W substituting for Ga, with H added, near the a-SiO₂/a-InGaZnO₄ interface, 2.7 Å into the a-InGaZnO₄ from interface 1 / TASK (remark: one site in one model; one charge is only metastable; the glass itself may hold the carrier; the same calculation in HSE06 missed its lab check) / Fermi level above the amorphous InGaZnO₄ VBM at which charge states +1 and 0 have equal formation energy 2.91 eV
interstitial O near the interface of amorphous HfO2 on amorphous InGaZnO4, 1.4 Å into the amorphous InGaZnO4 from interface 1, bonded to 1 O at charge +2, bonded to 1 Ga + 3 Zn at charge -2 / HSE06 hybrid DFT (remark: one site in one model; the glass itself may hold the carrier; includes a wider rearrangement of the stack; the defect moves or rebonds away from this site; this method missed its lab check) / Fermi level above the amorphous InGaZnO₄ VBM at which charge states 0 and -2 have equal formation energy 2.21 eV / EC − Et (0/-2, a-InGaZnO₄) 0.42 eV / Fermi level above the amorphous HfO₂ VBM at which charge states 0 and -2 have equal formation energy 1.95 eV / EC − Et (0/-2, a-HfO₂) 3.61 eV
O vacancy with extra NH, near the a-Al₂O₃/a-InGaZnO₄ interface, 0.4 Å into the a-Al₂O₃ from interface 2 / TASK (remark: one site in one model; a metastable level in HSE06; the passivant doesn't stay bonded at the defect; includes a wider rearrangement of the stack; an unsure charge correction; the same calculation in HSE06 missed its lab check) / Fermi level above the amorphous InGaZnO₄ VBM at which charge states +3 and +2 have equal formation energy 1.45 eV